Simulation summary

Crystal  Space group  System  Functional  Result
YNiSn2  Cmcm  on the lattice of YNiGe2  r2SCAN meta-GGA  mean nearest-neighbor separation 2.479 angstrom; mean radius of the first coordination shell around the tin site 2.401 angstrom
S$_{3}$Se$_{3}$VW$_{2}$  No. 8  +3% biaxial strain in the (100) plane, other dimensions held  r2SCAN+D3(BJ)  mean nearest-neighbor separation 2.432 angstrom; shortest center-to-vertex distance in the W coordination polyhedron 2.378 angstrom; largest W–ligand distance in the first coordination shell 2.543 angstrom
Ru$_{3}$V  No. 194  +1.8% shear strain between [0001] and [11-20]  r2SCAN meta-GGA  mean nearest-neighbor separation 2.591 angstrom; shortest center-to-vertex distance in the Ru coordination polyhedron 2.584 angstrom; largest Ru–ligand distance in the first coordination shell 2.756 angstrom
Ag$_{2}$SiTe$_{3}$  No. 8  +4.5% shear strain between [100] and [010]  r2SCAN meta-GGA  mean nearest-neighbor separation 2.597 angstrom; shortest center-to-vertex distance in the Te coordination polyhedron 2.475 angstrom; largest Te–ligand distance in the first coordination shell 2.998 angstrom